Relaxed structures from a DFT study of these cases:
- a 2-atom Ni cluster on bare Ge(100), with buckled dimers (p(2×2))
- a single Ni adatom on bare Ge(100), with buckled dimers (p(2×2))
- a 3-atom Ni cluster on bare Ge(100), with buckled dimers (p(2×2))

They can include metastable forms and reference structures, such as a clean host or a free molecule. Learned potentials proposed many of the starting structures, and made any amorphous part.

A slab (Ge56H16Ni), relaxed in r2SCAN+rVV10 with the first 32 atoms held:
73
Lattice="11.3135 0 0 0 11.3135 0 0 0 28.2" pbc="T T F"
H 3.683 0.842 2.007
H 9.322 0.855 2
H 4.815 1.974 2.007
H 10.459 1.992 2
H 0.855 3.665 2
H 6.499 3.683 2.007
H 1.992 4.802 2
H 7.63 4.815 2.007
H 3.665 6.512 2
H 9.34 6.499 2.007
H 4.802 7.648 2
H 10.472 7.63 2.007
H 0.842 9.34 2.007
H 6.512 9.322 2
H 1.974 10.472 2.007
H 7.648 10.459 2
Ge 2.828 0 2.938
Ge 8.485 0 2.938
Ge 0 2.828 2.938
Ge 5.657 2.828 2.938
Ge 2.828 5.657 2.938
Ge 8.485 5.657 2.938
Ge 0 8.485 2.938
Ge 5.657 8.485 2.938
Ge 1.414 1.414 4.352
Ge 7.071 1.414 4.352
Ge 4.243 4.242 4.352
Ge 9.899 4.242 4.352
Ge 1.414 7.071 4.352
Ge 7.071 7.071 4.352
Ge 4.243 9.899 4.352
Ge 9.899 9.899 4.352
Ge 11.286 0.027 5.751
Ge 8.522 2.791 5.752
Ge 2.793 2.872 5.762
Ge 0.022 5.63 5.756
Ge 5.621 5.693 5.785
Ge 2.859 8.454 5.76
Ge 8.441 8.521 5.762
Ge 5.684 11.291 5.755
Ge 4.221 1.403 7.063
Ge 7.085 4.229 7.063
Ge 9.91 7.092 7.063
Ge 1.412 9.902 7.061
Ge 9.905 1.409 7.263
Ge 1.406 4.263 7.27
Ge 4.237 7.076 7.288
Ge 7.05 9.907 7.27
Ge 0.011 8.5 8.445
Ge 2.813 11.302 8.445
Ge 5.556 2.812 8.519
Ge 8.502 5.758 8.521
Ge 0.017 2.816 8.716
Ge 2.808 5.676 8.74
Ge 5.637 8.506 8.74
Ge 8.498 11.296 8.716
Ni 7.647 3.668 9.325
Ge 1.579 1.442 10.046
Ge 1.398 7.234 10.04
Ge 9.871 9.735 10.045
Ge 4.079 9.915 10.04
Ge 4.176 4.13 10.103
Ge 7.183 7.138 10.103
Ge 7.15 1.46 10.193
Ge 9.854 4.161 10.195
Ge 4.945 0.767 10.808
Ge 10.546 6.367 10.807
Ge 0.694 10.62 10.813
Ge 6.35 4.964 10.901
Ge 2.371 8.941 11.644
Ge 3.232 2.417 11.695
Ge 8.897 8.082 11.695
Ge 8.07 3.242 11.791

A slab (Ge56H16Ni), relaxed in PBEsol with the first 32 atoms held:
73
Lattice="11.3135 0 0 0 11.3135 0 0 0 28.2" pbc="T T F"
H 3.683 0.842 2.007
H 9.322 0.855 2
H 4.815 1.974 2.007
H 10.459 1.992 2
H 0.855 3.665 2
H 6.499 3.683 2.007
H 1.992 4.802 2
H 7.63 4.815 2.007
H 3.665 6.512 2
H 9.34 6.499 2.007
H 4.802 7.648 2
H 10.472 7.63 2.007
H 0.842 9.34 2.007
H 6.512 9.322 2
H 1.974 10.472 2.007
H 7.648 10.459 2
Ge 2.828 0 2.938
Ge 8.485 0 2.938
Ge 0 2.828 2.938
Ge 5.657 2.828 2.938
Ge 2.828 5.657 2.938
Ge 8.485 5.657 2.938
Ge 0 8.485 2.938
Ge 5.657 8.485 2.938
Ge 1.414 1.414 4.352
Ge 7.071 1.414 4.352
Ge 4.243 4.242 4.352
Ge 9.899 4.242 4.352
Ge 1.414 7.071 4.352
Ge 7.071 7.071 4.352
Ge 4.243 9.899 4.352
Ge 9.899 9.899 4.352
Ge 11.284 0.027 5.756
Ge 8.525 2.791 5.757
Ge 2.79 2.878 5.765
Ge 0.024 5.625 5.754
Ge 5.615 5.688 5.791
Ge 2.861 8.454 5.766
Ge 8.441 8.524 5.769
Ge 5.679 11.293 5.764
Ge 4.192 1.391 7.078
Ge 7.055 4.196 7.075
Ge 9.894 7.067 7.065
Ge 1.384 9.876 7.072
Ge 9.911 1.416 7.275
Ge 1.413 4.274 7.276
Ge 4.246 7.083 7.299
Ge 7.056 9.92 7.283
Ge 8.462 5.745 8.524
Ge 11.303 8.465 8.465
Ge 2.774 11.283 8.472
Ge 5.535 2.763 8.579
Ge 0.024 2.832 8.724
Ge 8.509 11.31 8.735
Ge 2.814 5.689 8.753
Ge 5.651 8.515 8.753
Ni 7.628 3.632 9.323
Ge 4.1 9.941 10.046
Ge 1.604 1.5 10.084
Ge 4.192 4.157 10.127
Ge 7.224 7.183 10.132
Ge 1.442 7.268 10.073
Ge 9.898 9.75 10.052
Ge 9.854 4.213 10.162
Ge 7.232 1.466 10.295
Ge 4.966 0.827 10.749
Ge 10.569 6.419 10.815
Ge 0.74 10.65 10.794
Ge 6.384 4.99 10.894
Ge 3.274 2.444 11.736
Ge 8.927 8.125 11.737
Ge 2.407 8.983 11.677
Ge 8.123 3.314 11.817

A slab (Ge56H16Ni), relaxed in rev-vdW-DF2 with the first 32 atoms held:
73
Lattice="11.3135 0 0 0 11.3135 0 0 0 28.2" pbc="T T F"
H 3.683 0.842 2.007
H 9.322 0.855 2
H 4.815 1.974 2.007
H 10.459 1.992 2
H 0.855 3.665 2
H 6.499 3.683 2.007
H 1.992 4.802 2
H 7.63 4.815 2.007
H 3.665 6.512 2
H 9.34 6.499 2.007
H 4.802 7.648 2
H 10.472 7.63 2.007
H 0.842 9.34 2.007
H 6.512 9.322 2
H 1.974 10.472 2.007
H 7.648 10.459 2
Ge 2.828 0 2.938
Ge 8.485 0 2.938
Ge 0 2.828 2.938
Ge 5.657 2.828 2.938
Ge 2.828 5.657 2.938
Ge 8.485 5.657 2.938
Ge 0 8.485 2.938
Ge 5.657 8.485 2.938
Ge 1.414 1.414 4.352
Ge 7.071 1.414 4.352
Ge 4.243 4.242 4.352
Ge 9.899 4.242 4.352
Ge 1.414 7.071 4.352
Ge 7.071 7.071 4.352
Ge 4.243 9.899 4.352
Ge 9.899 9.899 4.352
Ge 11.284 0.029 5.783
Ge 8.514 2.799 5.792
Ge 2.797 2.868 5.799
Ge 0.024 5.628 5.786
Ge 5.621 5.693 5.822
Ge 2.856 8.457 5.797
Ge 8.445 8.516 5.8
Ge 5.685 11.289 5.786
Ge 4.223 1.393 7.139
Ge 9.92 7.09 7.139
Ge 1.405 9.908 7.134
Ge 7.082 4.232 7.157
Ge 9.9 1.412 7.319
Ge 1.409 4.266 7.329
Ge 7.047 9.904 7.329
Ge 4.236 7.077 7.35
Ge 5.549 2.811 8.635
Ge 8.504 5.764 8.637
Ge 0.014 8.504 8.563
Ge 2.81 11.299 8.564
Ge 0.014 2.82 8.797
Ge 2.807 5.678 8.834
Ge 5.635 8.506 8.835
Ge 8.493 11.299 8.797
Ni 7.661 3.653 9.458
Ge 1.575 1.466 10.181
Ge 4.16 4.129 10.246
Ge 1.418 7.242 10.184
Ge 7.184 7.154 10.246
Ge 9.847 9.738 10.181
Ge 4.071 9.894 10.185
Ge 7.162 1.439 10.342
Ge 9.874 4.149 10.345
Ge 4.922 0.775 10.961
Ge 10.537 6.391 10.96
Ge 0.691 10.622 10.972
Ge 6.356 4.957 11.069
Ge 3.196 2.448 11.901
Ge 8.866 8.117 11.901
Ge 2.393 8.919 11.86
Ge 8.096 3.215 11.981

A slab (Ge56H16Ni3), relaxed in r2SCAN+rVV10 with the first 32 atoms held:
75
Lattice="11.3135 0 0 0 11.3135 0 0 0 28.2" pbc="T T F"
H 3.683 0.842 2.007
H 9.322 0.855 2
H 4.815 1.974 2.007
H 10.459 1.992 2
H 0.855 3.665 2
H 6.499 3.683 2.007
H 1.992 4.802 2
H 7.63 4.815 2.007
H 3.665 6.512 2
H 9.34 6.499 2.007
H 4.802 7.648 2
H 10.472 7.63 2.007
H 0.842 9.34 2.007
H 6.512 9.322 2
H 1.974 10.472 2.007
H 7.648 10.459 2
Ge 2.828 0 2.938
Ge 8.485 0 2.938
Ge 0 2.828 2.938
Ge 5.657 2.828 2.938
Ge 2.828 5.657 2.938
Ge 8.485 5.657 2.938
Ge 0 8.485 2.938
Ge 5.657 8.485 2.938
Ge 1.414 1.414 4.352
Ge 7.071 1.414 4.352
Ge 4.243 4.242 4.352
Ge 9.899 4.242 4.352
Ge 1.414 7.071 4.352
Ge 7.071 7.071 4.352
Ge 4.243 9.899 4.352
Ge 9.899 9.899 4.352
Ge 11.302 0.007 5.712
Ge 2.868 8.45 5.72
Ge 8.506 2.822 5.8
Ge 2.782 2.881 5.781
Ge 0.004 5.641 5.769
Ge 5.67 5.652 5.8
Ge 8.444 8.501 5.782
Ge 5.691 11.284 5.753
Ge 1.458 9.916 7.007
Ge 4.282 1.455 7.053
Ge 9.865 7.044 7.124
Ge 9.902 1.357 7.19
Ge 7.134 4.28 7.243
Ge 4.227 7.059 7.208
Ge 1.363 4.263 7.296
Ge 7.031 9.871 7.278
Ge 0.066 8.511 8.353
Ge 2.875 11.305 8.369
Ge 8.361 0.089 8.654
Ge 11.298 2.718 8.693
Ge 2.825 5.699 8.687
Ge 5.588 8.445 8.709
Ge 5.65 2.482 8.793
Ge 9.01 5.774 9.059
Ni 7.108 4.329 9.527
Ge 1.554 1.309 9.95
Ge 9.961 9.744 9.883
Ni 7.431 1.721 9.993
Ge 4.478 4.442 10.042
Ge 1.204 7.037 9.988
Ge 4.166 10.009 10.02
Ge 6.962 6.94 10.137
Ge 9.395 3.099 10.33
Ni 9.489 0.546 10.685
Ge 1.853 9.286 10.804
Ge 5.491 0.654 10.921
Ge 3.631 2.312 10.864
Ge 10.619 5.755 11.081
Ge 9.046 7.78 11.095
Ge 0.332 11.142 11.579
Ge 5.946 5.399 11.763
Ge 7.623 3.494 11.895
Ge 7.735 0.909 12.254

A slab (Ge56H16Ni3), relaxed in PBEsol with the first 32 atoms held:
75
Lattice="11.3135 0 0 0 11.3135 0 0 0 28.2" pbc="T T F"
H 3.683 0.842 2.007
H 9.322 0.855 2
H 4.815 1.974 2.007
H 10.459 1.992 2
H 0.855 3.665 2
H 6.499 3.683 2.007
H 1.992 4.802 2
H 7.63 4.815 2.007
H 3.665 6.512 2
H 9.34 6.499 2.007
H 4.802 7.648 2
H 10.472 7.63 2.007
H 0.842 9.34 2.007
H 6.512 9.322 2
H 1.974 10.472 2.007
H 7.648 10.459 2
Ge 2.828 0 2.938
Ge 8.485 0 2.938
Ge 0 2.828 2.938
Ge 5.657 2.828 2.938
Ge 2.828 5.657 2.938
Ge 8.485 5.657 2.938
Ge 0 8.485 2.938
Ge 5.657 8.485 2.938
Ge 1.414 1.414 4.352
Ge 7.071 1.414 4.352
Ge 4.243 4.242 4.352
Ge 9.899 4.242 4.352
Ge 1.414 7.071 4.352
Ge 7.071 7.071 4.352
Ge 4.243 9.899 4.352
Ge 9.899 9.899 4.352
Ge 11.301 0.007 5.721
Ge 2.864 8.454 5.726
Ge 8.502 2.826 5.81
Ge 2.781 2.883 5.783
Ge 0.009 5.639 5.771
Ge 5.669 5.654 5.803
Ge 8.442 8.5 5.787
Ge 5.697 11.277 5.759
Ge 1.46 9.922 7.027
Ge 4.284 1.453 7.054
Ge 9.849 7.022 7.132
Ge 9.902 1.362 7.205
Ge 4.222 7.06 7.21
Ge 1.37 4.265 7.303
Ge 7.134 4.293 7.261
Ge 7.028 9.857 7.296
Ge 0.066 8.488 8.362
Ge 2.892 11.307 8.405
Ge 8.348 0.099 8.666
Ge 11.311 2.72 8.704
Ge 2.831 5.697 8.7
Ge 5.571 8.44 8.73
Ge 5.689 2.461 8.781
Ge 9.018 5.708 9.059
Ni 7.062 4.342 9.557
Ge 9.98 9.728 9.92
Ge 1.557 1.313 9.988
Ni 7.451 1.728 10.005
Ge 4.519 4.456 10.036
Ge 1.184 6.996 10.019
Ge 6.956 6.903 10.124
Ge 4.152 9.997 10.074
Ge 9.437 3.058 10.394
Ni 9.527 0.54 10.673
Ge 3.683 2.299 10.832
Ge 1.764 9.303 10.767
Ge 5.538 0.638 10.952
Ge 10.608 5.684 11.095
Ge 9.055 7.731 11.101
Ge 0.305 11.197 11.658
Ge 5.937 5.415 11.813
Ge 7.588 3.493 11.89
Ge 7.818 0.919 12.271

A slab (Ge56H16Ni3), relaxed in rev-vdW-DF2 with the first 32 atoms held:
75
Lattice="11.3135 0 0 0 11.3135 0 0 0 28.2" pbc="T T F"
H 3.683 0.842 2.007
H 9.322 0.855 2
H 4.815 1.974 2.007
H 10.459 1.992 2
H 0.855 3.665 2
H 6.499 3.683 2.007
H 1.992 4.802 2
H 7.63 4.815 2.007
H 3.665 6.512 2
H 9.34 6.499 2.007
H 4.802 7.648 2
H 10.472 7.63 2.007
H 0.842 9.34 2.007
H 6.512 9.322 2
H 1.974 10.472 2.007
H 7.648 10.459 2
Ge 2.828 0 2.938
Ge 8.485 0 2.938
Ge 0 2.828 2.938
Ge 5.657 2.828 2.938
Ge 2.828 5.657 2.938
Ge 8.485 5.657 2.938
Ge 0 8.485 2.938
Ge 5.657 8.485 2.938
Ge 1.414 1.414 4.352
Ge 7.071 1.414 4.352
Ge 4.243 4.242 4.352
Ge 9.899 4.242 4.352
Ge 1.414 7.071 4.352
Ge 7.071 7.071 4.352
Ge 4.243 9.899 4.352
Ge 9.899 9.899 4.352
Ge 11.296 0.012 5.753
Ge 8.495 2.834 5.848
Ge 2.785 2.878 5.813
Ge 0.003 5.644 5.806
Ge 5.668 5.655 5.83
Ge 2.857 8.462 5.753
Ge 8.445 8.495 5.826
Ge 5.699 11.276 5.79
Ge 4.287 1.45 7.123
Ge 1.461 9.932 7.087
Ge 9.844 7.013 7.223
Ge 9.889 1.357 7.263
Ge 1.367 4.258 7.347
Ge 7.122 4.306 7.331
Ge 4.222 7.067 7.252
Ge 7.042 9.872 7.353
Ge 0.068 8.507 8.465
Ge 2.89 11.305 8.513
Ge 8.355 0.104 8.781
Ge 11.299 2.723 8.778
Ge 2.836 5.689 8.757
Ge 5.586 8.439 8.792
Ge 5.702 2.441 8.885
Ge 9.068 5.704 9.228
Ni 7.057 4.355 9.65
Ge 1.522 1.308 10.115
Ge 4.508 4.45 10.14
Ge 1.197 6.973 10.123
Ge 9.967 9.706 10.074
Ni 7.432 1.706 10.171
Ge 6.956 6.908 10.229
Ge 4.155 9.964 10.196
Ge 9.436 3.043 10.53
Ni 9.514 0.526 10.859
Ge 1.776 9.268 10.944
Ge 3.654 2.295 10.988
Ge 5.521 0.607 11.138
Ge 10.648 5.694 11.318
Ge 9.023 7.753 11.358
Ge 0.305 11.208 11.87
Ge 7.564 3.526 12.034
Ge 5.879 5.469 11.959
Ge 7.801 0.932 12.496
